Calculations on half-Heusler MgPtSb [#216] (under biaxial strain of +1% in the (110) plane, other dimensions fixed) with PBEsol yield a lowest zone-center optical phonon frequency (negative if imaginary) of 128.9 1/cm.
With r2SCAN+D3(BJ), we obtain for ordered Zr2PSe1.5S0.5 [#6] (uniaxial strain ∥ [100]: -2.25%, transverse dimensions constant) a nearest-neighbor distance averaged over all atoms of 2.609 Å, a d_min(P–first shell) of 2.603 Å and a maximum first-shell bond length around phosphorus of 2.639 Å.
With PBEsol, we obtain for Zr2TaRu6Al3 [#65] (remark: without LO-TO splitting) a maximum zone-center phonon frequency (no LO-TO splitting) of 359 1/cm.
Calculations on TiTa2CN2 [P3m1] with HSE06 yield an atomic volume of 11 Å^3/atom.
Calculations on In6PAs4Sb [#25] with r2SCAN (remark: without LO-TO splitting) yield a maximum zone-center phonon frequency (no LO-TO splitting) of 298 1/cm.
Calculations on MgNiP [#187] with PBEsol yield an atomic volume of 15 Å^3/atom.
Calculations on TiNiZnIn [#216] with r2SCAN (remark: without LO-TO splitting) yield a maximum zone-center phonon frequency (no LO-TO splitting) of 226 1/cm.
Calculations on AgAl3As2Te2 [P-4m2] (-1.6% biaxial strain in the (100) plane) with PET-OMAD-S (machine-learned potential) yield an atomic volume of 26 Å^3/atom.
With HSE06, we obtain for KLaTe2 [#166] a calculated minimum vertical band gap of 2.866 eV.
With PET-MAD-S 1.6 (machine-learned potential), we obtain for VB3 [#166] an atomic volume of 8 Å^3/atom.
With PBEsol, we obtain for CoNiGe4 [#166] (at 7.5 gigapascals) a N(E) within ~0.2 eV of E_F of 0.291 states/eV per atom.
Calculations on ordered TiMoS2.5Te1.5 [#156] (+1.5% uniaxial strain parallel to [1-100]) with r2SCAN+D3(BJ)-ATM yield a N(E) within ~0.4 eV of E_F of 0.389 states/eV per atom, a strain energy E_s of 1.247 meV per atom and a σ (uniaxial, tension positive) of 1.458 GPa.